| compound | case | theory | remark | isotropic hyperfine interaction with the ²⁹Si nucleus [MHz] | b(²⁹Si) (A∥ = a + 2b) [MHz] |
|---|---|---|---|---|---|
| Si-I | Sn_{Si}-Fe_{i}, charge +1, spin 3/2, about C2v symmetry, nucleus: Si with 4 Si at 2.33 to 2.36 Å, 4.8 Å from the atom with the most spin, mean of 2 alike | PBEsol on HSE06 geometries | the isotropic part lacks core polarization | 0.22 | -1.11 |